an optimally tuned hybrid (PBE-based) run on kesterite silver zinc tin sulfide finished: tuned SR EXX fraction = 27.1 %, WF spread Ω for the orbital used to tune the hybrid = 2.19 Å²